First-principles data

Calculations on Nb₅B₆(010) [Cmmm] grown on Au(110) [Fm3̄m], coincidence cell 2 with r2SCAN+rVV10 yield an interfacial work of separation of 3.77 J m⁻², a minimum distance across the interface d_min of 2.48 Å and a Φ(Nb₅B₆) − Φ(Au) of -0.750 eV.
Calculations on RbLaO₂(0001) [R3̄m] grown on HfO₂(111) [Fm3̄m] with r2SCAN+rVV10 yield an interfacial work of separation of 0.253 J m⁻², a minimum distance across the interface d_min of 3.32 Å and a dipole potential step across the interface of -1.45 eV.
With r2SCAN+rVV10 with HSE06 band edges, we obtain for P4/nmm PrSF(001) on Fd-3m Si(100) (remark: 4f levels left out) a VBM of PrSF relative to Si of -1.75 eV and a CBM of PrSF relative to Si of -0.787 eV.
With r2SCAN+rVV10, we obtain for Rh(110) [Fm3̄m] grown on Ba₂TiO₄(101̄) [P2₁/c] (remark: this method failed a lab check: work of separation) an interfacial work of separation of 1.51 J m⁻².
With r2SCAN+rVV10, we obtain for BaO₂(110) [I4/mmm] grown on Bi₂Se₃(0001) [R3̄m] an interfacial work of separation of 0.361 J m⁻², a minimum distance across the interface d_min of 3.31 Å and a dipole potential step across the interface of -1.33 eV.
Calculations on Cmcm BaPdS2(110) on Cmcm YBO3(100) with r2SCAN+rVV10 yield an interfacial work of separation of 1.21 J m⁻², a minimum distance across the interface d_min of 2.53 Å and a dipole potential step across the interface of -0.510 eV.
With r2SCAN+rVV10 with HSE06 band edges, we obtain for Fm-3m PbS(110) on I-42d CuGaS2(110) a VBM of PbS relative to CuGaS₂ of 0.137 eV and a CBM of PbS relative to CuGaS₂ of -1.60 eV.
Calculations on PtS₂(0001) [P3̄m1] grown on Bi₂Se₃(0001) [R3̄m] with r2SCAN+rVV10 yield an interfacial work of separation of 0.253 J m⁻², a minimum distance across the interface d_min of 3.32 Å and a dipole potential step across the interface of 0.0897 eV.
Calculations on a vertical GaS/Cu₂WS₄ heterostructure of monolayers with r2SCAN+rVV10 yield an E_b of 12.1 meV Å⁻², an interlayer distance d of 3.31 Å and an interlayer dipole step of -0.0625 eV.
With HSE06 + spin-orbit coupling, we obtain for the InₓGa₁₋ₓAs (x = 0.8125)/In₀.₄₃₇₅Al₀.₅₆₂₅P₀.₆₂₅Sb₀.₃₇₅ heterojunction on a (001) GaAs₀.₁₂₅Sb₀.₈₇₅ substrate a VBM of In₀.₈₁₂₅Ga₀.₁₈₇₅As relative to In₀.₄₃₇₅Al₀.₅₆₂₅P₀.₆₂₅Sb₀.₃₇₅ of -0.0282 eV and a calculated E_g(In₀.₈₁₂₅Ga₀.₁₈₇₅As) of 0.321 eV.
With r2SCAN+rVV10 with HSE06 band edges, we obtain for BaHI(001) [P4/nmm]/GaAs(110) [F4̄3m] a VBM of BaHI relative to GaAs of -1.06 eV and a CBM of BaHI relative to GaAs of 1.13 eV.
With a dielectric-dependent hybrid + spin-orbit coupling, we obtain for the β-Al₀.₂₅In₀.₂₅Ga₁.₅O₃/β-Al₀.₂₅In₀.₅Ga₁.₂₅O₃ heterojunction on a (2̄01) β-Al₀.₂₅In₀.₅Ga₁.₂₅O₃ substrate (remark: this method failed a lab check: barrier for holes) a VBM of β-Al₀.₂₅In₀.₂₅Ga₁.₅O₃ relative to β-Al₀.₂₅In₀.₅Ga₁.₂₅O₃ of -0.186 eV.
With r2SCAN+rVV10, we obtain for LaB₆(111) [Pm3̄m] grown on LaMg(111) [Pm3̄m] an interfacial work of separation of 2.40 J m⁻², a minimum distance across the interface d_min of 2.51 Å and a Φ(LaB₆) − Φ(LaMg) of 0.662 eV.
With r2SCAN+rVV10 with HSE06 band edges, we obtain for SrZrO₃(100) [Pm3̄m]/BaSnO₃(100) [Pm3̄m] a VBM of SrZrO₃ relative to BaSnO₃ of 0.529 eV and a CBM of SrZrO₃ relative to BaSnO₃ of 2.79 eV.
Calculations on single-layer PdSe₂ in contact with Sn(101) with r2SCAN+rVV10 with HSE06 band edges (remark: this method failed a lab check: a barrier's change between two contacts, against spectra) yield a barrier height Φ_Bn of 0.660 eV and a barrier height Φ_Bp of 1.58 eV.
Calculations on I41/amd Sn(110) on Pnma Co2Si(001) with r2SCAN+rVV10 yield an interfacial work of separation of 2.47 J m⁻², a minimum distance across the interface d_min of 2.46 Å and a Φ(Sn) − Φ(Co₂Si) of -0.286 eV.